Computed values

transition-state theory on rev-vdW-DF2//r2SCAN+rVV10 gives the reaction O-H* + HfCl4 → O-HfCl3* + HCl at a full inhibitor layer of aniline (bound by aniline + OH* → C6H6N* + H2O; 4.6 per nm²), less one molecule per cell, on OH-terminated monoclinic HfO₂(1̄11) (2.3 terminal and 2.3 bridging OH nm⁻²) (1.31 nm² cell, gas at 10 Pa) (remark: not checked against measurements; with estimated vibrations) a log10 of the net rate per site in s⁻¹ at 150 °C, for this reaction in the absence of competing ones of -8.2, a log10 of the net rate per site in s⁻¹ at 250 °C, for this reaction in the absence of competing ones of -6.9 and a log10 of the net rate per site in s⁻¹ at 350 °C, for this reaction in the absence of competing ones of -6.0.